Simulation summary

Q: What does PBE give for a (11-20)-oriented surface of LiAuSn in P63/mmc, No. 194 (slab thickness = 4.7 Å)?
A: The surface energy is 0.60 J/m².

Q: What does RPBE give for a (001)-oriented surface of TiGeSi in C2/c, No. 15 (slab thickness = 8.7 Å) (remark: doubtful: it includes the strain energy of another functional's geometry)?
A: The surface energy is 1.47 J/m².